DFT results

compound	symmetry	theory	remark	result
Zn6SSe2Te3	Pm	DFT-PBEsol	-	energy of formation -0.53 eV per atom
Pb4Sn2S3Te3	P3m1	PET-OMAD-S (machine-learned potential)	without LO-TO splitting	top optical phonon 210 cm⁻¹